Simulation summary

r2SCAN molecular dynamics gives the recoil ejection of MoCl5 from the surface of monolayer MoS₂ with 8.6 Cl per nm² added (kick along the outward normal to the group MoCl5 as a whole, which has 1 Mo-S bond to the surface and whose Mo lies 1.66 Å below the highest atom, 1.40 nm² cell at 0 K, one trajectory after a recoil of 1.24 eV) a magnetic moment within the MoCl5's atomic spheres (at 58.47 fs) of 0.82 μB, a magnetic moment within the MoCl5's atomic spheres (at 139.15 fs) of 0.87 μB, a magnetic moment within the MoCl5's atomic spheres (at 253.81 fs) of 0.90 μB, a magnetic moment within the MoCl5's atomic spheres (at 385.46 fs) of 0.92 μB, a magnetic moment within the MoCl5's atomic spheres (at 529.84 fs) of 0.92 μB and a magnetic moment within the MoCl5's atomic spheres (at 665.73 fs) of 0.91 μB.

HSE06 predicts that O_i near a-Al₂O₃ on β-Ga₂O₃(2̄01) (3.1 Å into the amorphous Al2O3 from interface 1, bonded to 2 Al + 1 O at charge +2, bonded to 3 Al at charge -2) (remark: one site in one model; a metastable level; its depth differs with its charge; this method missed its lab check) has a transition level above valence band of β-Ga2O3 (0/-1) of 3.30 eV, a transition level below conduction band of β-Ga2O3 (0/-1) of 0.89 eV, a transition level above valence band of amorphous Al2O3 (0/-1) of 2.62 eV, a transition level below conduction band of amorphous Al2O3 (0/-1) of 2.82 eV, a transition level above valence band of β-Ga2O3 (-1/-2) of 2.56 eV and a transition level below conduction band of β-Ga2O3 (-1/-2) of 1.64 eV.

HSE06 gives Rh on Zr's site in ZrSiO4 (I41/amd) a distance from the Rh atom to its nearest neighbour, O (charge -1) of 1.97 Å, a displacement of the Rh atom from the lattice site (charge -1) of 0.47 Å, a distance from the Rh atom to its nearest neighbour, O (charge -2) of 2.21 Å, a displacement of the Rh atom from the lattice site (charge -2) of 0.17 Å, a distance from the Rh atom to its nearest neighbour, O (charge -3) of 2.22 Å and a displacement of the Rh atom from the lattice site (charge -3) of 0.40 Å.

r2SCAN predicts that Co_Si at the (101) twin boundary in C54 TiSi₂ (most stable site, one solute atom per 0.80 nm², with a the shortest axis and c the longest) has a shortest Co-Si distance from the solute of 2.36 Å, a shortest Co-Ti distance from the solute of 2.57 Å, a Bader charge of the Co solute of -0.39 e, a Hirshfeld magnetic moment of the Co solute of 1.55 μB and a Voronoi volume of the Co solute of 13.1 Å³.

r2SCAN ΔSCF predicts that a Ru atom (bonded to 1 O at 2.14 Å and 9 Ru at 2.58 to 2.81 Å; in the electrode's outer plane) in a stack of amorphous Al2O3 between Ru(0001) electrodes (remark: atoms' shifts narrowly missed their lab check; one small model of the interface; the stack has a lower, rebuilt form) has a difference of the Ru 3d binding energy from that of gaseous RuO4 (the solid's counted from the Fermi level, and the gas's from the vacuum level) of -15.31 eV and a core-level Ru 3d binding-energy shift (relative to the mean line inside the electrode) of -0.18 eV.

PBEsol predicts that Mg_5 on clean rutile TiO₂(110) (lowest form found, unreacted with the surface) (remark: the same calculation in r2SCAN+rVV10 missed its lab check; a larger cell may hold a lower, longer shape; depends on the slab's thickness) has a binding energy per atom against isolated adatoms (positive if bound) of -0.28 eV, an energy to detach one atom as an isolated adatom of -0.58 eV, an energy per atom relative to the bulk metal of -0.34 eV, a binding energy per atom against free atoms (positive if bound) of 2.06 eV and an energy to split into adsorbed clusters of 3 and 2 atoms of -1.01 eV.

optB88-vdW//rev-vdW-DF2 gives the decomposition of adsorbed SiCl₄ to adsorbed SiCl₃ and adsorbed Cl on silicon-terminated tetragonal WSi₂(112) with 14.5 extra silicon atoms preadsorbed per square nanometer (1.24 nm² cell) (remark: the same calculation in rev-vdW-DF2 missed its lab check on clean surfaces' barriers; the surface itself rearranges; the search may have missed a lower arrangement of the layer; the saddle is mainly another motion than the bond's breaking) a reverse activation barrier from the separately adsorbed products of 2.52 eV.

DD-PBE0 on HSE06 geometries gives La on Hf's site next to Nb on Hf's site in monoclinic HfO2 (P21/c) (charge -1, spin 1/2, about C1 symmetry, nucleus: Nb with 7 O at 1.97 to 2.27 Å, part of the defect and with the most spin) (remark: transition-metal guests' couplings missed their lab check; the orbital term is left out, and may be large) an axial ⁹³Nb hyperfine coupling b (A∥ = a + 2b) of -100 MHz.